| crystal | space group | case | method | remark | result |
|---|---|---|---|---|---|
| (110) c-BN surface | - | 19.1 Å film | LDA | doubtful: it includes the strain energy of another functional's geometry | specific surface energy 3.44 J m⁻² |
| RuNiSnSi | Pmn21 | (100) surface, 3.7 Å film | PBE | - | average nearest-neighbor distance ⟨d<sub>NN</sub>⟩ 2.374 Å; extent of the slab's atomic coordinates along the surface normal 3.650 Å; shortest interatomic distance d<sub>min</sub> 2.275 Å |